First-principles data

Au2CuSnTe4 (space group I-42m) | DFT-r2SCAN | cell length a: 6.176 Å | unit cell dimension c: 12.71 Å | calculated density: 7.443 g/cm³ | mean NN distance: 2.635 Å
ScGe₃S₆H₃ (space group R3m) | DFT-PBEsol | electron band mass: 0.59 m0
YAuSn₂S₄ (space group P2/m) | DFT-PBEsol | E_f: -0.75 eV per atom
Y₂Se₃ (space group P-3m1), [1-100]–[0001] shear strain: +1.5% | DFT-HSE06 (remark: doubtful) | electron band mass: 0.37 m0
VO (space group I-4m2) | DFT-r2SCAN | highest spin moment of any atom: 1.687 μB
TiTe3 (space group P21/m), +3% uniaxial strain along [100], other dimensions held | rev-vdW-DF2 (remark: doubtful) | strain energy: 7.199 meV/atom
Pd₅P (space group C2/m) | MACE-MPA-0 (machine-learned potential) | modulus of rigidity (Hill average): 24.39 GPa | VRH-averaged elastic modulus E: 69.00 GPa | isotropic Poisson ratio (VRH): 0.414 | longitudinal sound speed in the polycrystalline material: 4.033 km s⁻¹ | aggregate shear-wave velocity V_S: 1.542 km s⁻¹ | elastic-constant Debye temperature T_D: 210.2 K
NaLiTlPO₄ (space group I-4) | DFT-HSE06 (remark: doubtful) | hole effective mass (harmonic mean over directions): 1.040 m0
C5H5NO (space group P41212), at 6 GPa | rVV10 (remark: doubtful) | electron band mass: 2.06 m0
Ca₃Ga₃Si₂SbO₁₄ (space group P321), biaxially strained by +3% in the (0001) plane | SevenNet-l3i5 (machine-learned potential) | cell volume per atom: 13.3 Å3/atom
Heusler CrNi₂Al | DFT-PBEsol | E_f: -0.24 eV per atom
Hf₄Pt₂In₅ (space group P2/m), biaxially strained by -2.25% in the (001) plane | AM05 | calculated band gap: 0.00 eV